First-principles data

V_N near the Si3N4/GaN interface on the polar faces of GaN, Si3N4/GaN interface #2 (N-polar, (000-1)), 1.4 Å on the amorphous Si3N4 side, bonded to 3 Si, EF at the valence-band top of GaN, N2 molecules as reference
functional: DFT-r2SCAN
remark: one site in one model; not checked against measurements
E^f (q = +1): 0.79 eV
E^f (q = 0): 3.41 eV

adsorbed SiHN(CH3)2 on silicon-terminated MoSi2(10-11) (hexagonal polymorph)
functional: rev-vdW-DF2
remark: this method missed its lab check
reaction energy of formation from gaseous CH4, NH3, SiH4 and H2: -0.04 eV

CH3C(CH)OH adsorbed on the Mo (110) facet
functional: RPBE//rev-vdW-DF2
remark: the same calculation in rev-vdW-DF2 missed its lab check
formation energy (gas-phase references: CH4, H2O, H2): 3.07 eV

CH3CH(O)CHN(CH2)CH2 adsorbed on the Si-terminated NiSi2(111) surface
functional: optB88-vdW//rev-vdW-DF2
remark: the same calculation in rev-vdW-DF2 missed its lab check
reaction energy of formation from gaseous CH4, NH3, H2O and H2: 3.65 eV

interstitial oxygen in amorphous InGaZnO4 quenched at 270 K/ps, at a site where it rests at charge 0 as a peroxide ion, with O bonded to Ga at 2.10 Å, In at 2.19 Å, Ga at 2.28 Å, and O bonded to In at 2.22 Å, In at 2.24 Å, Fermi level at the conduction band minimum, against ½O2
functional: DD-PBE0
remark: a learned potential made the glass; not checked against measurements, and a related check on crystals missed; one site in one model; includes a lasting rearrangement of the glass
defect formation energy E^f[X^q] for q = -2: -2.15 eV

Cl at an interstitial site in amorphous In-Ga-Zn oxide (In:Ga:Zn = 2:2:1 at. ratio), site where it relaxes to chloride at q = -1, with a Cl–Zn bond of 2.40 Å and a Cl–In bond of 2.54 Å, Fermi level at the CBM, referenced to ½Cl2
functional: DFT-HSE06
remark: a learned potential made the glass; not checked against measurements; one site in one model; includes a lasting rearrangement of the glass
defect formation energy E^f[X^q] for q = -1: -0.43 eV

Al(N(CH3)2)(EtCp) adsorbed on Al/Ni-terminated NiAl(110)
functional: r²SCAN+rVV10//rev-vdW-DF2
remark: the same calculation in rev-vdW-DF2 missed its lab check
E_f (vs. Al(s), CH4(g), NH3(g), H2(g)): 7.34 eV

O at an interstitial site in amorphous In-Ga-Zn oxide (In:Ga:Zn = 5:1:6 at. ratio), at a site where it rests at charge 0 as a peroxide ion, with O bonded to Zn at 2.00 Å, In at 2.18 Å, and O bonded to Zn at 2.05 Å, In at 2.20 Å, In at 2.34 Å, Fermi level at the conduction band minimum, against ½O2
functional: DFT-HSE06
remark: a learned potential made the glass; not checked against measurements, and a related check on crystals missed; one site in one model
defect formation energy E^f[X^q] for q = 0: 1.09 eV

CH3CH2CH2CH2 adsorbed on Ru(10-15)
functional: r²SCAN+rVV10//rev-vdW-DF2
remark: the same calculation in rev-vdW-DF2 missed its lab check
E_form using CH4 gas and H2 gas as references: 1.54 eV

O at an interstitial site in amorphous In-Ga oxide (In:Ga = 3:1 at. ratio), incorporated as peroxide when the defect charge is 0, one O forming bonds of 2.20 and 2.24 Å to In, the other of 1.89 Å to Ga and 2.14 Å to In, Fermi level at the CB minimum, chemical potential set by ½O2
functional: DD-PBE0
remark: a learned potential made the glass; not checked against measurements, and a related check on crystals missed; a single hole may be bound too weakly; one site in one model
defect formation energy E^f[X^q] for q = -1: 0.07 eV

SiI2CH2CHCH2 adsorbed on Si-terminated MnP-type RhSi(011) (axes b < a < c)
functional: rev-vdW-DF2
remark: this method missed its lab check; some starts fell apart, so it may be short-lived
reaction energy of formation from gaseous CH4, SiH4, HI and H2: -0.85 eV

CH3N(CH3)CH2CHN(CH)CH3 on Al/Co-terminated CoAl(110)
functional: optB88-vdW//rev-vdW-DF2
remark: the same calculation in rev-vdW-DF2 missed its lab check
formation energy (gas-phase references: CH4, NH3, H2): 5.03 eV

cyclo[CCCH2CH2CH(O)CHCH2CH2] adsorbed on Ir(211)
functional: optB88-vdW//rev-vdW-DF2
remark: the same calculation in rev-vdW-DF2 missed its lab check
formation energy (gas-phase references: H2O, CH4, H2): 5.97 eV

Ta(NH2)(HF)F adsorbed on N-terminated ε-TaN(10-11)
functional: optB88-vdW//rev-vdW-DF2
remark: the same calculation in rev-vdW-DF2 missed its lab check
E_f (vs. Ta(s), HF(g), NH3(g), H2(g)): -3.88 eV

F_O in amorphous In-Zn oxide (In:Zn = 1:3), site: O, original neighbors: Zn 1.98 Å, Zn 2.03 Å, Zn 2.04 Å, In 2.06 Å, Fermi level: CBM, reference states: ½F2 and ½O2
functional: HSE06 (relaxed in HSE06)
remark: a learned potential made the glass; not checked against measurements; one site in one model
defect formation energy E^f[X^q] for q = +1: -1.51 eV

Al(CH3CH(CH2)CH3)Br adsorbed on Al/Sc-terminated Al3Sc(111)
functional: RPBE//rev-vdW-DF2
remark: the same calculation in rev-vdW-DF2 missed its lab check
E_f (vs. Al(s), HBr(g), CH4(g), H2(g)): 1.51 eV

CHCHCHCH on N/Ti-terminated TiN(100)
functional: RPBE//rev-vdW-DF2
remark: the same calculation in rev-vdW-DF2 missed its lab check
E_form using CH4 gas and H2 gas as references: 6.64 eV

an O vacancy holding one H in amorphous Ga-Zn oxide (Ga:Zn = 1:1), mean over sites, Fermi level at the conduction band minimum, against ½O2 and ½H2
functional: DD-PBE0
remark: a learned potential made the glass; not checked against measurements
defect formation energy E^f[X^q] for q = +1: 4.50 eV

O at an interstitial site in amorphous In-Ga oxide (In:Ga = 1:2 at. ratio), εF at the CBM, chemical potential from ½O2, site with a peroxo group for q = 0, binding Ga (1.83 Å) and In (2.26 Å) through one O, and two In (2.14, 2.45 Å) through the other
functional: HISS
remark: a learned potential made the glass; not checked against measurements, and a related check on crystals missed; one site in one model; includes a lasting rearrangement of the glass
defect formation energy E^f[X^q] for q = -2: -2.20 eV

Mo/N-terminated β-Mo2N(001) with adsorbed MoO(NH3)Cl2
functional: optB88-vdW//rev-vdW-DF2
remark: the same calculation in rev-vdW-DF2 missed its lab check; some starts fell apart, so it may be short-lived
reaction energy of formation from solid molybdenum and the gases HCl, NH3, H2O and H2: -5.49 eV

fluorine incorporated in place of oxygen in an amorphous oxide of In, Ga and Zn in the atomic ratio 2:3:1, O site with bonds to Ga (1.85, 2.02 Å) and In (2.09 Å) before defect formation, εF at the CBM, μ = ½E(F2) and ½E(O2)
functional: DFT-HSE06
remark: a learned potential made the glass; not checked against measurements; one site in one model
defect formation energy E^f[X^q] for q = +1: -1.56 eV
defect formation energy E^f[X^q] for q = -1: 0.95 eV

RhCp adsorbed on Rh(211)
functional: r²SCAN+rVV10//rev-vdW-DF2
remark: the same calculation in rev-vdW-DF2 missed its lab check; the slab's lower magnetic state isn't used
formation energy, ΔE_form, using solid Rh, CH4 gas and H2 gas as references: 4.19 eV

cyclo[CH(SiCl)CHCHCHCH] adsorbed on Si-terminated C49-TiSi2(021) (axes a < c < b)
functional: r²SCAN+rVV10//rev-vdW-DF2
remark: the same calculation in rev-vdW-DF2 missed its lab check
reaction energy of formation from gaseous HCl, SiH4, CH4 and H2: 4.33 eV

F_O in amorphous In-Zn oxide (In:Zn = 1:5), site: O, original neighbors: Zn 1.90 Å, Zn 1.91 Å, Zn 1.92 Å, In 2.30 Å, Fermi level: CBM, reference states: ½F2 and ½O2
functional: DFT-r2SCAN
remark: a learned potential made the glass; not checked against measurements; one site in one model; may include the glass's own relaxation
defect formation energy E^f[X^q] for q = +1: -0.88 eV

one added water molecule (whole or as two hydroxyls) in amorphous In-Ga-Zn oxide (In:Ga:Zn = 4:1:1), at a site beside a void where it rests at charge 0 as two hydroxyls, with O bonded to In at 2.06 Å, In at 2.18 Å, and O bonded to Zn at 1.98 Å, In at 2.10 Å, Fermi level at the conduction band minimum, against water vapour
functional: DD-PBE0
remark: a learned potential made the glass; not checked against measurements, and a related check on crystals missed; without dispersion; one site in one model; includes a lasting rearrangement of the glass
defect formation energy E^f[X^q] for q = 0: -1.96 eV

O at an interstitial site in amorphous In-Ga-Zn oxide (In:Ga:Zn = 1:3:2 at. ratio), EF = E_CBM, μ_O = ½E(O2), peroxide site, bond lengths at q = 0: O(1)–Ga 1.92 Å, O(1)–Zn 2.12 Å, O(2)–Ga 1.89 Å, O(2)–Zn 2.00 Å
functional: DD-PBE0
remark: a learned potential made the glass; not checked against measurements, and a related check on crystals missed; a single hole may be bound too weakly; one site in one model
defect formation energy E^f[X^q] for q = -1: -0.26 eV

Al(CH3)2Cp adsorbed on Al/Ir-terminated IrAl(110)
functional: optB88-vdW//rev-vdW-DF2
remark: the same calculation in rev-vdW-DF2 missed its lab check
formation energy (against Al(CH3)2Cp(g)): -2.75 eV
formation energy, ΔE_form, using solid Al, CH4 gas and H2 gas as references: 4.09 eV

SiC on the Si-terminated PtSi(011) surface (axes b < a < c)
functional: RPBE//rev-vdW-DF2
remark: the same calculation in rev-vdW-DF2 missed its lab check
formation energy (gas-phase references: CH4, SiH4, H2): 3.21 eV

interstitial F in amorphous Ga-Zn oxide (Ga:Zn = 5:1), at a site where it rests at charge -1 as a fluoride ion, with F bonded to Ga at 1.93 Å, Ga at 1.93 Å, Fermi level at the conduction band minimum, against ½F2
functional: DFT-HSE06
remark: a learned potential made the glass; not checked against measurements; one site in one model
defect formation energy E^f[X^q] for q = -1: -3.40 eV

N on O's site in amorphous In-Zn oxide (In:Zn = 5:1), at an O site originally bonded to In at 2.06 Å, In at 2.13 Å, In at 2.24 Å, Fermi level at the conduction band minimum, against ½N2 and ½O2
functional: DD-PBE0
remark: a learned potential made the glass; not checked against measurements, and a related check on crystals missed; a single hole may be bound too weakly; one site in one model
defect formation energy E^f[X^q] for q = 0: 4.41 eV

SiHCl on Co/Si-terminated CoSi(100)
functional: RPBE//rev-vdW-DF2
remark: the same calculation in rev-vdW-DF2 missed its lab check
formation energy (gas-phase references: SiH4, HCl, H2): -1.05 eV

NH2 adsorbed on the Al-terminated RuAl(100) surface
functional: r²SCAN+rVV10//rev-vdW-DF2
remark: the same calculation in rev-vdW-DF2 missed its lab check
E_form using NH3 gas and H2 gas as references: -1.05 eV